{"formula": "La2Ni3MnSi4", "sg": "P-4m2", "xc": "PBEsol", "heat of formation [eV/atom]": -0.8}